Within PBEsol+SOC, an ErCoSi2(001) slab (space group Cmcm) (3.9 Å thick film) is found to have a vacuum work function of 4.04 eV.

Within HSE, a neutral H interstitial in Cd6SSe5 (space group Cmmm) (24-atom cell, from the pure elements) (remark: doubtful: it includes the strain energy of another functional's geometry) is found to have an E_f of 0.71 eV.